First-principles data

rearranged form of bare β-Si3N4(0001), after replacing 0.7 N per nm² by 3 F each, reaction N(surface) + 3 HF(g) → 3 F(surface) + NH3(g), 1.50 nm² cell by RPBE//r²SCAN+rVV10 (remark: not checked against measurements; a rebuilt layer, which a real surface needn't reach; its edge-sharing tetrahedra may be unusually reactive) => integral reaction energy at this coverage, averaged from zero coverage -7.04 eV
amorphous phase of In-Ga-Zn-O with 1:1:2 cation stoichiometry, O vacancy (charge +1; the missing O was bonded to 2 In and 2 Zn; nearest metals Zn at 1.9 Å, In at 2.0 Å, In at 2.5 Å, Zn at 3.0 Å and Ga at 3.4 Å) by LAK on r²SCAN geometries (remark: not checked against measurements; a learned potential made the glass; this form is never the stable one in HSE06) => root-mean-square width of the entire electron spin resonance spectrum arising from indium, gallium and hydrogen hyperfine interactions 313.2 mT, standard deviation σ of the entire In, Ga and H hyperfine pattern in ESR after removing the nucleus with the largest contribution 14.7 mT, normalized participation ratio of the spin density (~160-atom cell) 0.049
TiN(111) with NH adsorbed at full coverage in the would-be N positions of the next layer, reaction N-H* + RuO4 → N* and (RuO4·H)*, 0.93 nm² cell by optB88-vdW//r²SCAN+rVV10 (remark: not checked against measurements) => E(adsorbed products) − E(separated reactants) -2.42 eV
baddeleyite-type hafnium oxide, Sc(Hf)–H(i) center, charge 0, C1 symmetry by PBEsol at r²SCAN's lattice => H–O bond length at the defect 1.011 Å, H···A distance (A = nearest acceptor faced by the defect H, here O) 1.71 Å
decomposition of chemisorbed or physisorbed IrH(PF3)3 to surface-bound Ir(PF3)3 and H on Al/Ir-terminated IrAl(110) by harmonic transition-state theory on optB88-vdW//rev-vdW-DF2 (remark: the same calculation in rev-vdW-DF2 missed its lab check on barriers) => log10 of the forward rate coefficient in s⁻¹ at 200 °C 12.8, log10 of the forward rate coefficient in s⁻¹ at 300 °C 12.9, log10 of the forward rate coefficient in s⁻¹ at 400 °C 12.9, log10(k_rev/s⁻¹) at 300 °C, per site at unit coverages 10.6
amorphous In-Ga-Zn oxide (In:Ga:Zn = 2:2:1), Zn atom (neighbours O at 1.89 and 1.97 Å; H at 1.59 Å; nearest metal Ga at 3.01 Å; 1.59 Å from the defect) at interstitial H (charge -1; as H on metal; nearest metals Zn at 1.6 Å, In at 2.3 Å, In at 2.6 Å, Ga at 3.4 Å and In at 3.6 Å) by r2SCAN (remark: such values missed their lab check; a learned potential made the glass; usually not the lowest form at this charge) => ⁶⁷Zn NMR quadrupolar coupling parameter C_Q 53.8 MHz, electric field gradient asymmetry parameter 0.25
3-hexyne adsorbed on amorphous SiO2 with 4.1 OH per nm², coverage 0.69 per nm², intact by r²SCAN+rVV10 (remark: one small patch, and a learned potential made the glass; the surface is metastable, as it has a lower form) => q_ads (Bader, net) 0.08 e, vacuum level shift upon adsorption -0.22 eV
gaseous CoCl, name: cobalt monochloride by binary-encounter-Bethe (BEB) theory on Hartree-Fock orbitals with an ωB97M-V threshold (remark: not checked against measurements; its ionization threshold is unsure; Hartree-Fock's electronic state may differ from DFT's) => electron-impact TICS at 10 eV 0.177 Å², electron-impact TICS at 12 eV 0.508 Å², electron-impact TICS at 15 eV 1.56 Å², electron-impact TICS at 20 eV 3.09 Å², electron-impact TICS at 30 eV 4.97 Å², electron-impact TICS at 50 eV 6.37 Å²
annealed hcp Ru(11-20) surface with 16.3 randomly deposited O atoms per nm², mean of 2 samples, 80 Å² surface cell by PBEsol + Boltzmann transport (remark: the same calculation in r2SCAN missed its lab check) => drift-momentum loss fraction 1 − p on electron scattering (specular = 0) 0.782, dρ/d(1/t) per surface in the thick-film limit, averaged over transport directions 6.05 μΩ cm nm, dρ/d(1/t) per surface in the thick-film limit, J ∥ [0001] 3.50 μΩ cm nm, dρ/d(1/t) per surface in the thick-film limit, J ∥ [1-100] 8.60 μΩ cm nm
gaseous SiH2(C2H4) by PBE0-D3(BJ) => magnitude of the dipole moment 0.10 D, highest occupied molecular orbital (HOMO) energy -6.91 eV, calculated HOMO–LUMO gap 6.81 eV, E_ZPVE 182.4 kJ mol⁻¹, molar entropy under standard conditions of pressure, 298 K 266 J/(mol K), harmonic wavenumber of the strongest infrared band 2271 cm-1
Y,Gd-codoped polar orthorhombic (Pca2_1) Hf0.5Zr0.5O2 with Y on 3.12% and Gd on 3.12% of the cation sites and compensating vacancies on 1.56% of the O sites, stress-free, one quasi-random Hf15Zr15YGdO63 cell, uniform polarization reversal with oxygen crossing the cation planes, through Pbcm by r²SCAN+rVV10 (remark: this method missed its lab check; real films switch at far lower fields) => intrinsic Ec from the steepest slope of the path (forward) 16.9 MV/cm, homogeneous-switching coercive field from the path's steepest slope, backward 15.9 MV/cm
oxidation of the Si–H bond in the silicon cluster model SiH(SiH3)2–H by aqueous H2SO5, 3 further explicit waters, etchant at 1 mol/L, its parts already together, one-step oxidation by LC-ωPBE-D3(BJ)/SMD//B3LYP-D4 (remark: this method missed its lab check; the change with temperature is unreliable; B3LYP-D4 and ωB97M-V disagree, so the saddle may be misplaced) => log10 of the pseudo-first-order Eyring rate constant per bond in s⁻¹ at 80 °C and 1 mol/L preassociated etchant -12.7, log10 of the pseudo-first-order Eyring rate constant per bond in s⁻¹ at 130 °C and 1 mol/L preassociated etchant -10.5
solid Nb(dmamp)2(NtBu)Cl, molecular crystal, space group P21/c, 4 formula units per primitive cell, hypothetical packing copied from the Ta analogue by rev-vdW-DF2 => mean Nb–Cl bond distance 2.456 Å, mean Nb–N bond distance 2.278 Å, mean Nb–O bond distance 1.960 Å, minimum intermolecular C–H distance 2.69 Å, shortest intermolecular hydrogen–hydrogen contact distance 2.20 Å, minimum intermolecular O–H distance 2.67 Å
the reaction CCCHCHO* → CCCHCO* + H* on Cu(111) by RPBE//rev-vdW-DF2 (remark: the top lies below the separated reactants or products) => activation barrier relative to the adsorbed reactant 0.90 eV
polar orthorhombic HfO2 (space group 29) with cation-site Sr at 3.12% and compensating O vacancies on 1.56% of the O sublattice, (001) film at -2% biaxial strain, one quasi-random Hf31SrO63 cell, uniform polarization reversal with the polar and spacer layers swapping roles by r2SCAN (remark: the same calculation in r2SCAN+rVV10 missed its lab check; real films switch at far lower fields) => intrinsic Ec from the steepest slope of the path (forward) 16.1 MV/cm, homogeneous-switching coercive field from the path's steepest slope, backward 15.0 MV/cm
amorphous Al2O3 with 7.2 F per nm², top Al atom (originally bonded to 2 O and 2 F) carrying 1 OCH3 (the surface has 1 F fewer), 1.11 nm² cell by r²SCAN+rVV10 (remark: one patch of a glass that a learned potential made; the surface is metastable, as it has a lower form) => Bader charge of the Al atom 2.60 e, summed ligand Bader charge -0.87 e, displacement of the Al atom away from the surface -0.34 Å, shortest aluminum–surface bond length 1.83 Å, Nb(Al–surface), remaining 3
aqueous equilibrium [TaO(OH)4(H2O)]⁻ + C2H5NO2 ⇌ [TaO(C2H4NO2)(OH)3]⁻ + 2 H2O, ligand, in any protonation state: glycinate by ωB97M-V/SMD//B3LYP-D4 with no outer waters (remark: not checked against measurements, and ωB97M-V/SMD's mean absolute error on binding constants is 8.1 log units) => decadic logarithm of Keq at 25 °C 6.8, ΔrG⦵(25 °C) -39.0 kJ mol⁻¹
B in place of one Si atom 2.5 Å below the Si-terminated tetragonal MoSi2(112) surface by RPBE on rescaled rev-vdW-DF2 geometries (remark: the same calculation in rev-vdW-DF2 missed its lab check on pure metals) => substitution energy of B for Si (B referenced to gas-phase BH3 minus 3/2 H2, Si to solid Si) 0.24 eV, segregation energy E_seg with respect to the same type of site at a depth of 4.4 Å (negative if this site is favoured) -0.74 eV
rutile TiO2 with 1 Al for Ti and 1 Cl for O in 8 formula units, lowest arrangement found, stress-free, space group Cm, the ideal rutile cell's axes a ≤ b by r²SCAN+rVV10 (remark: not checked against measurements; the cell is polar, so this may be a frozen ferroelectric's response; undoped rutile TiO2 comes out much too soft; includes local shifts around the defects) => ionic polarization P_ion (nominal charges) 23.8 μC/cm²
wurtzite GaN with Dy on 33.3% of the cation sites, stress-free, one quasi-random Ga32Dy16N48 cell, uniform polarization reversal through the layered hexagonal structure by r²SCAN+rVV10 => average anion displacement relative to the cations 1.184 Å, average effective charge carried by an anion during switching -3.01 e
Si(NH2)2F-NHSiH3 + HF reaction in water (Si–N bond breaking, silicon nitride cluster model), 1 further explicit water, etchant at 1 mol/L, associative path by PBE0-D3(BJ)/SMD//B3LYP-D4 (remark: this method missed its lab check) => ΔG of the reactant complex vs. separated reactants (25 °C) 12.9 kJ mol⁻¹, free energy of the Si–F bond-forming transition state TS1 relative to the isolated reactants at 25 °C 32.0 kJ mol⁻¹, relative free energy ΔG of the adduct IM1 at 25 °C (separated reactants taken as zero) -52.8 kJ mol⁻¹, ΔG‡ of TS2 (2 H transfers) measured from the separated reactants at 25 °C 21.7 kJ mol⁻¹, relative free energy at 25 °C of the adduct formed as the second intermediate, with the sum of the isolated reactants set to zero -16.0 kJ mol⁻¹, Gibbs free energy change from the isolated reactants to transition state 3 (silicon–nitrogen bond scission) at 25 °C -13.8 kJ mol⁻¹
aqueous [Au(C3H4N2)(H2O)]⁺ ion, linear, singlet, ligand bound by 1 ring N, protonated at ring N; ligand, in any protonation state: imidazole by ωB97M-V/SMD//B3LYP-D4 with 12 explicit outer waters => total intrinsic atomic orbital (IAO) charge on the outer waters 0.25 e
reaction Ir(EtCp)(chd)(g) + 26 H2O(g) → Ir(s) + 13 CO2(g) + 69/2 H2(g), chd: 1,3-cyclohexadiene by r²SCAN+rVV10//rev-vdW-DF2 (remark: this method missed its lab check, putting depositions too far uphill) => ΔEel for the reaction 14.32 eV, ΔrG at 200 °C, pi = 1 bar for every gas -2.29 eV, ΔrG at 300 °C, pi = 1 bar for every gas -4.48 eV, ΔrG at 400 °C, pi = 1 bar for every gas -6.77 eV
gaseous RuH(CO)2, name: dicarbonylhydridoruthenium by ωB97M-V without VV10//ωB97X-D3(BJ) (remark: not checked against measurements) => mean static electronic polarizability volume α′ 10.8 Å³